First-principles data

At the PBEsol on r2SCAN+rVV10 geometries level, a substrate-free HfO2 film 6 cation layers thick, cut parallel to the (101) plane of the tetragonal P42/nmc crystal (Miller indices based on a 3.6 × 3.6 × 5.2 Å unit cell, unpassivated, 2 Sc_Hf + 1 V_O per 45 Å² cell, Sc in the first subsurface cation layer) (remark: not checked against measurements; the doped film is only metastable) shows a solution energy (taking up bixbyite Sc2O3 and giving off monoclinic HfO2) of -0.144 eV per Sc and a change on doping in the vacuum-level step (face near the dopants minus far face) of -0.85 eV.